Simulation summary

Task: estimate the optB88-vdW//rev-vdW-DF2 result for the reaction 3 MoO2Cl2(g) + 4 CO(g) → Mo(s) + 2 MoOCl3(g) + 4 CO2(g) (remark: this method missed its lab check, putting depositions too far uphill).
Answer: electronic contribution to the reaction energy -2.02 eV, ΔG$_{rxn}$ (200 °C, each gas at 1 bar) -0.92 eV, ΔG$_{rxn}$ (300 °C, each gas at 1 bar) -0.75 eV and ΔG$_{rxn}$ (400 °C, each gas at 1 bar) -0.58 eV

Task: estimate the PBEsol on HSE06 geometries result for Ti on Ga's site in wurtzite GaN (space group P63mc) (charge 0, spin 1/2, about Cs symmetry, nucleus: Ga with 4 N at 1.94 to 1.95 Å, 3.2 Å from the atom with the most spin, mean of 2 alike).
Answer: ∫(ρ↑ − ρ↓) dV over the atom's Voronoi cell 0.006 electrons

Task: estimate the rev-vdW-DF2 result for an ordered monolayer of the phosphonic acid C10H6F17O3P (R-PO(OH)2 → RPO3H* + ½ H2, R = 1H,1H,2H,2H-perfluorodecyl) on bare Cu(111) substrate (remark: not checked against measurements; a small difference, which magnifies errors).
Answer: differential reaction energy per molecule from 2.60 to 3.04 molecules/nm² (negative = favorable) -4.2 eV and differential reaction energy per molecule from 3.04 to 3.64 molecules/nm² (negative = favorable) -2.5 eV

Q: What does scalar-relativistic LDA give for an isolated system of one neutral nitrogen atom and one neutral mercury atom (collision: head-on, energy: CM frame, electronic state: lowest found) (remark: not checked against measurements)?
A: The closest-approach distance at 1000 eV is 0.4788 Å and the closest-approach distance at 3000 eV is 0.3205 Å.